formula & symmetry & theory & V/N [A^3/atom] \\
\hline
rhombohedral CoSi (cobalt monosilicide) & R-3m, rhombohedral & WC & 10.6 \\